{"compound": "clean Ru(0001) surface", "system": "Si atom (bonded to 4 Br) of intact adsorbed SiBr4, areal coverage of 0.99 per square nanometer", "method": "r2SCAN ΔSCF on r2SCAN+rVV10 geometries", "remark": "not checked against measurements; at best metastable, as a reacted form is lower", "EB(Si 2p3/2) + Φ(adsorbate-free surface) − EB(Si 2p3/2 of Si bonded to 4 Br in gas-phase SiBr₄) [eV]": -2.88, "silicon 2p3/2 chemical shift (initial-state part, relative to silicon bonded to 4 Br in SiBr₄ vapour, after adding the work function of the surface without adsorbates) [eV]": 0.65, "final-state (FS) term of the Si 2p3/2 CLS (ref. Si bound to 4 Br in SiBr₄ gas, adsorbate-free surface WF added) [eV]": -3.53}
{"compound": "4H-silicon carbide", "system": "aluminum-for-carbon substitution, C k-site, spin moment 1 μB at q = +2, 2 μB at q = +1, not the ground-state structure at q = +1 but a metastable one", "method": "DFT-r2SCAN", "remark": "the same atoms are lower as another defect; the spin is unsure; this method missed its lab check", "(+2/+1) double donor level above the valence band [eV]": 0.63, "(+2/+1) double donor level below the conduction band [eV]": 1.98}
{"compound": "hydroxylated hexagonal La2O3(0001), with 10.0 OH per nm²", "system": "surface O atom (bonded to 3 La, and to Al of the adsorbate; 0.7 Å below the adsorbate-free surface's top heavy atom) beside the adsorbed product of the step O-H* + AlMe2Cl → O-AlMeCl* + CH4, coverage 0.83 per nm²", "method": "HSE06 ΔSCF on r2SCAN+rVV10 geometries", "remark": "its lab check passed, but had no case like this; one of several forms of this termination; the surface is metastable, as it has a lower form; the product may have lower forms; a little less sure, as it converged slowly", "binding energy Eb of the oxygen 1s level with respect to the vacuum level of the surface without adsorbates (calibrated to one measured line) [eV]": 532.86}
{"compound": "ruthenium aluminide (RuAl)", "space_group": "Pm-3m, no. 221", "system": "C_i-H_i defect pair, CsCl prototype, 108-site supercell, pair distance 3.10 Å, 1 common host neighbour, C coordinated by 2 Al and 4 Ru, H by 2 Ru and 2 Al", "method": "DFT-r2SCAN", "remark": "not checked against measurements", "binding energy (positive for attraction) [eV]": -0.018}
{"compound": "bulk crystalline SnF₄", "space_group": "I4/mmm", "system": "etch reaction SnF4(s) + 2 HBr(g) → SnF2Br2(g) + 2 HF(g)", "method": "r2SCAN+rVV10", "overall reaction energy per atom removed [eV]": 0.96}
{"compound": "hydrogen interstitial defect in a-In-Sn-O, In/Sn = 5/1", "system": "155-atom supercell, sample 4", "method": "DFT-r2SCAN", "remark": "a learned potential made the glass; not checked against measurements; the RPA puts such levels lower in energy", "depth of the (+1/-1) level below the conduction band edge with each charge state at its most stable site and only the hydride counted at -1 [eV]": -1.40}
{"compound": "ScAl", "space_group": "Pm-3m", "system": "Ru on Sc's site", "method": "DFT-r2SCAN", "Bader charge on Ru [e]": -3.38, "Ru site moment, m(Ru) [μ_B]": 0, "Ω_rel [Å^3]": -8.3, "nearest Ru–Al separation [Å]": 2.60}
{"compound": "antiparallel bilayer of GaSe-type AlS on HfS2 sliding from AbC AccA to AbC BaaB stacking", "system": "stacking sequence read from the bottom up, capital letters denote anions, lattice-matched by strain", "method": "DFT (LDA)", "remark": "not checked against measurements", "lattice constant a [Å]": 3.538, "change in the electrostatic potential step (top vacuum minus bottom vacuum) [mV]": -72.6, "switchable 2D sheet polarization (half the size of the change in dipole per area normal to the plane) [pC/m]": 0.322, "energy barrier to sliding out of AbC AccA stacking [meV per unit cell]": 22.79, "areal sliding barrier from AbC AccA stacking [meV/Å²]": 2.103, "sliding barrier per unit cell out of AbC BaaB stacking [meV per unit cell]": 3.76}
{"compound": "InGaZnO4", "space_group": "P2/m", "system": "N on O's site next to a vacancy of In, Ga and Zn ordered in rows, charge +1, spin 1/2, on the In site with 6 O at a mean 2.19 Å and the O site with 1 Ga and 3 In at a mean 2.15 Å, about C1 symmetry, nucleus: In with 6 O at 2.11 to 2.46 Å, 2.85 Å from the atom with the most spin", "method": "r2SCAN on HSE06 geometries", "CQ(¹¹⁵In) [MHz]": -256, "N↑ − N↓ in the atom's Voronoi cell [electrons]": 0.006}
{"compound": "α-gallium nitride", "system": "phosphorus-for-nitrogen substitution neighboring a lithium-for-gallium substitution, charge -2, atom: Li with 3 N at 2.00 Å and 1 P at 2.23 Å, part of the defect", "method": "DFT-r2SCAN", "ground-state partial charge on lithium from Bader analysis [e]": 0.82}
{"compound": "H-covered Si(001)-2×1", "system": "band of the bend of SnH bonded to three Si (2 modes per cell) at the reacting site before the step H* + H* → H2(g) (at neighbouring atoms of two dimers in one row (Si-H and Sn-H)), 2.4 nm² cell", "method": "rev-vdW-DF2", "mean harmonic wavenumber weighted by IR intensity [cm-1]": 428}
{"compound": "gaseous MgCp2(NH3)", "system": "name: amminebis(cyclopentadienyl)magnesium", "method": "G0W0@ωB97X-D3(BJ)//ωB97X-D3(BJ)", "remark": "not checked against measurements", "binding energy of occupied level 2 counted down from the HOMO, degenerate levels counted once [eV]": 7.7, "binding energy of occupied level 3 counted down from the HOMO, degenerate levels counted once [eV]": 8.3, "binding energy of occupied level 4 counted down from the HOMO, degenerate levels counted once [eV]": 8.5, "binding energy of occupied level 5 counted down from the HOMO, degenerate levels counted once [eV]": 12.5, "binding energy of occupied level 6 counted down from the HOMO, degenerate levels counted once [eV]": 12.5, "binding energy of occupied level 7 counted down from the HOMO, degenerate levels counted once [eV]": 12.6}
{"compound": "CH₄ adsorbed at a fluorinated α-Al₂O₃(0001) surface carrying 5.1 singly coordinated and 5.1 bridging F atoms per nm²", "system": "molecular adsorption, coverage 0.73 nm⁻²", "method": "ωB97M-V//r2SCAN+rVV10", "remark": "not checked against measurements", "adsorption energy, defined as E(adsorbate/surface) − E(surface) − E(free adsorbate) [eV]": -0.14}
{"compound": "the first transition state in the aqueous cleavage of the Ti-O bond of Ti(OSiH3)2(OH)-OSiH3 (a cluster model of a silicate of Ti) by H3PO4", "system": "3 further explicit waters, etchant at 1 mol/L, a path on which the metal first binds the new group; at this point: Ti-O forms", "method": "ωB97M-V/SMD//B3LYP-D4", "WBI of the Ti–O bond to the leaving group": 0.78, "IAO atomic charge at the Ti centre [e]": 1.51, "IAO-derived partial atomic charge on the O being displaced [e]": -0.91, "Ti-O Wiberg bond order (forming bond)": 0.05}
{"compound": "wurtzite AlN", "space_group": "P63mc", "system": "B on Al's site next to a vacancy of N, charge -1, C1 symmetry, atom: the defect's B, with 2 N and 2 Al as neighbours", "method": "DFT-r2SCAN", "maximum eigenvalue of the atom's 3×3 on-site Hessian block (all other atoms frozen) [eV/Å²]": 20.1, "on-site IFC (intermediate axis, other atoms fixed) [eV/Å²]": 19.5, "self-force constant along the softest principal axis with the rest of the lattice frozen [eV/Å²]": 10.9}
{"compound": "hydroxylated monoclinic HfO2(001), with 7.6 bridging OH per nm²", "system": "band of the antisymmetric Hf-O stretch of OH bonded to two Hf (mixed with the bend of OH bonded to two Hf; symmetric Hf-O stretch of OH bonded to two Hf; 3 modes per cell) at the reacting site before the step O-H* + MoO2Cl2 → O-MoO2Cl* + HCl, 1.1 nm² cell", "method": "rev-vdW-DF2", "remark": "not checked against measurements; less sure, as it couples to atoms that were held", "IR intensity per cell from the dynamic dipole normal to the surface [km/mol]": 16}
{"compound": "P42/nmc tetragonal Hf₀.₅Zr₀.₅O₂:(Sc,Cl), Sc on 6.25% of cation sites, Cl on 3.12% of anion sites", "system": "zero external stress, random alloy modelled by one Hf₁₅Zr₁₅Sc₂O₆₂Cl₂ SQS", "method": "DFT-HSE06", "remark": "not checked against measurements; the tetragonal cell is distorted, and is tetragonal only on average", "smallest of the three pseudocubic lattice parameters [Å]": 5.117, "intermediate pseudocubic lattice parameter [Å]": 5.131, "long-axis lattice parameter of the pseudocubic cell [Å]": 5.263}
{"compound": "(001)-oriented polar orthorhombic HfO₂ (space group Pca2_1) between short-circuited (111)-oriented copper electrodes", "system": "monodomain ferroelectric 8 cation layers thick, fcc Cu strained to be commensurate with it, sharp interfaces, zero of polarization at cubic fluorite", "method": "RPBE on r2SCAN+rVV10 geometries", "remark": "the same calculation in r2SCAN+rVV10 missed its lab check; the electrode is strained by up to 5.3%; includes any change in the interface's bonding", "n-type SBH difference between polarization states (away from minus toward the electrode) [eV]": -0.57}
{"compound": "reaction Ni(iPr-amd)2* → Ni(iPr-amd)* + iPr-amd* on Al/Ni-terminated NiAl(110) precovered with 2.4 CH3 per nm²", "system": "1.64 nm² cell, iPr-amd: N,N'-diisopropylacetamidinate", "method": "r2SCAN+rVV10//rev-vdW-DF2", "remark": "the same calculation in rev-vdW-DF2 missed its lab check on clean surfaces' barriers; only an estimate, as no saddle converged", "Ea from the adsorbed reactant [eV]": 0.46}
{"compound": "gaseous SiF(OMe)", "system": "name: fluoro(methoxo)silicon", "method": "binary-encounter-Bethe (BEB) theory on G0W0 levels//ωB97X-D3(BJ)", "remark": "not checked against measurements", "total electron-impact ionization cross section at 12 eV [Å²]": 0.248, "total electron-impact ionization cross section at 15 eV [Å²]": 0.990, "total electron-impact ionization cross section at 20 eV [Å²]": 2.66, "total electron-impact ionization cross section at 30 eV [Å²]": 5.40, "total electron-impact ionization cross section at 50 eV [Å²]": 7.85, "total electron-impact ionization cross section at 70 eV [Å²]": 8.56}
{"compound": "rock-salt magnesium oxide", "system": "interstitial hydrogen atom neighboring a fluorine-for-oxygen substitution, q = +1, S = 1/2, approximately C_3v symmetry", "method": "r2SCAN on HSE06 geometries", "remark": "this charge is never the stable one", "summed spin population Σρ(F) [electrons]": 0.05, "summed spin population Σρ(H) [electrons]": 0.50, "summed spin population Σρ(Mg) [electrons]": 0.03, "summed spin population Σρ(O) [electrons]": 0.42}
{"compound": "galena (lead sulfide)", "system": "interstitial chlorine atom, Δμi = 0 for all elements, relative to the elemental phases", "method": "DFT-HSE06", "remark": "a lower state may be missing; the guest may have taken a host atom's site; not checked against measurements", "formation energy ΔEf with the Fermi level at the center of the bandgap [eV]": 0.91, "favoured charge state with the Fermi energy at the middle of the band gap [e]": 1, "formation energy E_f of the defect with charge +1 for a Fermi level at the top of the valence band [eV]": 0.50}
{"compound": "LaCl3(10-10)", "system": "reaction La* + dmpe(g) → La(dmpe)* (dmpe = 1,2-bis(dimethylphosphino)ethane) at a top La atom (originally bonded to 8 Cl), 1.96 nm² cell", "method": "ωB97M-V//r2SCAN+rVV10", "remark": "not checked against measurements", "reaction energy of the ligand's uptake [eV]": -2.28}
{"compound": "bare Au(111) surface", "system": "ordered monolayer of the amine C12H27N (R-NH2 → RNH2*, R = dodecyl), grafting density 5.49 molecules/nm², 2 per simulation cell", "method": "rev-vdW-DF2", "remark": "this kind of calculation missed its lab check; without the herringbone reconstruction; not every molecule is bonded to the surface", "molecular layer thickness, taken as the vertical distance from the uncoated surface's top atom to the layer's top atom, H not counted [Å]": 16.9}
{"compound": "a single Ta adatom on Mo(100)", "method": "DFT-PBEsol", "nearest-neighbor Mo distance at the saddle point of the minimum-barrier hop [Å]": 2.35, "hTS of the easiest hop (zero at the clean surface's outermost atom) [Å]": 1.06, "QTAIM (Bader) charge at the saddle point of the lowest-barrier hop [e]": 0.20, "absolute Hirshfeld spin moment of the adatom at the saddle point of the easiest hop [μ_B]": 0.00}
{"compound": "methyl-terminated OSG (SiCOH) with Me/Si = 1.0 (Si₂₂C₂₂O₃₃H₆₆ cell)", "system": "reaction Si-O + CH3OH → Si-OCH3 + H-O of one molecule with one Si-O bond, single site chosen for a low-energy product: bond length 1.63 Å, Si under attack with 4 O neighbors, departing O with 2 Si neighbors and a bond angle of 128°", "method": "PBE0-D3(BJ) on r2SCAN+rVV10 geometries", "remark": "not checked against measurements; the glass is a bond-switching model", "pre-reactive complex energy relative to the separated reactants (free molecule and empty glass) [eV]": 0.01}
{"compound": "monoclinic HfO₂(001) slab supported on non-crystalline SiO₂", "system": "Si atom (bonded to 3 O at 1.61 to 1.65 Å and 1 Si at 2.37 Å; 1.4 Å from the defect's centre; 4.2 Å into the amorphous SiO2 from the interface) at an O vacancy (charge 0; 4.6 Å into the amorphous SiO2 from the interface) in a stack", "method": "DFT-HSE06", "remark": "one small model of the interface", "ground-state Si partial charge from intrinsic atomic orbitals [e]": 1.40}
{"compound": "Cl transfer to the surface (Al(CH₃)₂Cl* → Al(CH₃)₂* + Cl*) on the Al-terminated Al₃Ta(110) slab with a preadsorbed C layer of 8.6 atoms nm⁻²", "system": "A = 1.4 nm²", "method": "optB88-vdW//rev-vdW-DF2", "remark": "this method puts whole depositions too far uphill; the surface itself rearranges; an adsorbed state may be short-lived; it may split as it lands; the layer rearranges into a higher form than its reference, and a lower one may exist; the layer rearranges into a lower form than its reference; the layer has a lower arrangement that the search missed; may include a further rebuilding of the surface", "reaction energy E_rxn, non-interacting separate adsorbates [eV]": -0.57}
{"compound": "elementary step Mo(NH)I* → MoI* + NH* on the Mo/N termination of β-Mo₂N(001)", "method": "harmonic transition-state theory on RPBE//rev-vdW-DF2", "remark": "a lower path, on which other bonds change too, may exist", "log10 of the backward rate constant in site⁻¹ s⁻¹ at 300 °C and unit coverages": 5.8}
{"compound": "ZnO(0001) (wurtzite, hydroxylated, 5.6 bridging OH/nm²)", "system": "surface O atom (bonded to 2 Zn, and to Ga of the adsorbate; 0.1 Å above the adsorbate-free surface's top heavy atom) beside the adsorbed product of the step O-H* + O-GaMe2* → (O)2GaMe* + CH4 (earlier: GaMe3 binds at O-H and loses Me as CH4), areal coverage of 0.92 per square nanometer", "method": "r2SCAN on r2SCAN+rVV10 geometries", "remark": "the slab has an unscreened polarization field; the product may have lower forms", "initial-state Bader charge of O (no core hole) [e]": -1.30, "Q_Bader of O (final state, incl. core-hole charge) [e]": -0.80}
{"compound": "Hf₂Si₂O₅N₂ (amorphous)", "system": "one triplet O2 molecule, at one cell's bottleneck, in a ring of 2 Hf, 4 Si, 2 N and 4 O atoms, centred 1.84 Å from the nearest atom of the undisturbed glass, closest contact O to O 2.32 Å", "method": "r2SCAN+rVV10", "remark": "not checked against measurements; a learned potential made the glass; the search can miss sites where the gas takes an electron or reacts; for the intact gas, which may also react with the glass", "bottleneck energy of the easiest permeation path through the glass, relative to the permeant in vacuum [eV]": 2.37, "zero-point energy (ZPE) correction to the energy barrier for permeation [eV]": 0.06}
{"compound": "gas-phase reaction Cu(mmp) → Cu + mmp", "system": "mmp: 1-methoxy-2-methyl-2-propoxo", "method": "a collision-limit estimate on CCSD(T)//PBE0-D3(BJ)", "remark": "not checked against measurements; the program warned about an electronic state", "log10 of the upper limit to the high-pressure-limit rate constant (s⁻¹) at 200 °C": -17.4, "log10 of the upper limit to the high-pressure-limit rate constant (s⁻¹) at 300 °C": -11.5, "log10 of the upper limit to the high-pressure-limit rate constant (s⁻¹) at 400 °C": -7.3}